Computed values

Task: estimate the GGA-PBEsol result for In-substituted rutile TiO₂ with interstitial hydrogen (8-f.u. supercell, 2 In_Ti, 2 H_i) (lowest arrangement found, stress-free, space group Ima2, the ideal rutile cell's axes a ≤ b, single domain at 0 K and fixed strain) (remark: the same calculation in r2SCAN+rVV10 missed its lab check; undoped rutile TiO2 comes out much too soft).
Answer: εr along c between E = −1 and +1 MV/cm 46.0, change in c-axis polarization from 0 to 1 MV/cm 3.98 μC/cm² and ESD at 1 MV/cm along c 1.98 J/cm³

Task: estimate the DFT-LDA result for m-HfO₂ (P21/c) with 12.5 cat.% Si filling consecutive cation layers one by one along the polar phase's a axis (stress-free, Hf28Si4O64 cell).
Answer: ⟨ε^S⟩, static relative permittivity 17.3, smallest principal component of the clamped static dielectric tensor 14.5, intermediate principal static dielectric constant at constant strain 18.0 and largest principal static dielectric constant at fixed strain 19.3

Task: estimate the B2GP-PLYP-D3(BJ)//ωB97X-D3(BJ) result for the gas-phase dissociative electron attachment e⁻ + WF5(OtBu) → WF4(OtBu) + F⁻ (remark: not checked against measurements).
Answer: thermodynamic threshold energy at 0 K 1.77 eV

Task: estimate the rev-vdW-DF2 result for the reaction Ti(N(CH3)2)2Cl* → Ti(N(CH3)2)Cl* + N(CH3)2* on Si-terminated C54-TiSi2(111).
Answer: Ti-N bond length in the transition state (breaking bond) 2.91 Å, imaginary frequency of the transition state (magnitude, rigid slab) 42 cm-1, net Bader charge of the adsorbate at the transition state -0.62 e and change in forward activation energy on including zero-point energy -0.02 eV

Q: What does GGA-PBEsol give for rutile TiO₂ ((110) film at 0% biaxial strain, space group I212121, the ideal rutile cell's axes a ≤ b, single domain at 0 K and fixed strain) (remark: the same calculation in r2SCAN+rVV10 missed its lab check; its symmetry isn't settled; undoped rutile TiO2 comes out much too soft)?
A: The cross-plane relative permittivity εr from the D–E chord between ±1 MV/cm is 225, the induced out-of-plane polarisation at a field of 1 MV/cm is 19.83 μC/cm² and the stored energy density U (E = 1 MV/cm, out of plane) is 7.53 J/cm³.

Task: estimate the r2SCAN meta-GGA result for a pair made of a F atom occupying an O lattice site and the O vacancy (F_O–V_O) in monoclinic ZrO₂ (space group P2₁/c) (in the lowest form on its migration path) (remark: the pair may not be bound; a rival form or path lies close; not checked against measurements).
Answer: V_rel (q = +3, EF = VBM) -1.2 Å^3 and relaxation volume ΔV_rel of the +3 charge state, Fermi energy at the conduction band edge -0.8 Å^3

Task: estimate the LAK result for the La-Au-Al compound LaAuAl₃ (space group I4mm) (r2SCAN structure).
Answer: (ρ₀λ)_a, constant mean free path 22.2 ×10⁻¹⁶ Ω m², c-axis ρ₀λ figure of merit in the constant-mean-free-path approximation 23.7 ×10⁻¹⁶ Ω m² and resistivity × mean free path (constant MFP, based on direction-averaged conductivity) 22.7 ×10⁻¹⁶ Ω m²

Q: What does RPBE//rev-vdW-DF2 give for an adlayer of iPr-dad on Si-terminated CoSi2(111) (1.49 nm² cell, iPr-dad: 1,4-diisopropyl-1,4-diazabutadiene) (remark: not checked against measurements; a forced packing, past saturation)?
A: The mean adsorption energy per adsorbate at 2.7 per nm² (negative values mean binding) is 1.57 eV and the mean adsorption energy per adsorbate at 3.4 per nm² (negative values mean binding) is 4.45 eV.

Q: What does GGA-PBEsol give for wurtzite ZnO co-doped with Na (4.17% of cation sites) and Al (4.17% of cation sites) (stress-free, one quasi-random Zn44Na2Al2O48 cell) (remark: not checked against measurements)?
A: The a-axis lattice constant is 3.234 Å and the c is 5.216 Å.

Q: What does rev-vdW-DF2 give for the reaction OH* → H* + O* on Si-terminated tetragonal MoSi2(112) precovered with 12.1 O per nm² (1.24 nm² cell) (remark: this method missed its lab check on clean surfaces' barriers; the surface itself rearranges; the layer rearranges into a higher form than its reference, and a lower one may exist; the layer has a lower arrangement that the search missed; the barrier may be too high, as the path starts above the reactants' lowest state; may include a further rebuilding of the surface)?
A: The intrinsic activation energy of the surface step, from the adsorbed reactant is 1.95 eV and the ETS − E(separately adsorbed products) is 1.24 eV.

Task: estimate the r2SCAN-D4//ωB97X-D3(BJ) result for the gas-phase dissociative ionization e⁻ + Ir(acac)(C4H6) → Ir(C4H6)⁺ + acac + 2 e⁻ (acac: acetylacetonato, ligand: butadiene) (remark: not checked against measurements).
Answer: thermodynamic threshold energy at 0 K 11.57 eV

Task: estimate the transition-state theory with Eckart tunneling on PW6B95-D3(BJ)//ωB97X-D3(BJ) result for gas-phase ligand exchange between IrF₆ and Al(CH₃)₂Cl to form IrClF₅ and Al(CH₃)₂F (remark: not checked against measurements; in ωB97M-V at 300 °C it's limited by collisions, so only an upper bound; overstated, as the saddle lies below the reactants; the pair may be trapped as a complex; strong spin-orbit coupling is left out).
Answer: base-10 logarithm of the limiting high-pressure rate constant k∞ in cm³ molecule⁻¹ s⁻¹ at 100 °C -9.6, base-10 logarithm of the limiting high-pressure rate constant k∞ in cm³ molecule⁻¹ s⁻¹ at 200 °C -9.5, base-10 logarithm of the limiting high-pressure rate constant k∞ in cm³ molecule⁻¹ s⁻¹ at 300 °C -9.5 and base-10 logarithm of the limiting high-pressure rate constant k∞ in cm³ molecule⁻¹ s⁻¹ at 400 °C -9.5